{"compound": "MgBC", "space_group": "P-6m2", "system": "(11-20) surface, 5.7 Å film", "method": "PBE+D3(BJ)", "remark": "doubtful: it includes the strain energy of another functional's geometry", "specific surface energy [J/m2]": 2.14}
{"compound": "NaSrIn3P4", "space_group": "P-43m", "system": "Pb substituting for Na, 1 in 4", "method": "r²SCAN+rVV10+SOC", "remark": "doubtful: it includes the strain energy of another functional's geometry", "energy of substitution [eV]": 3.03}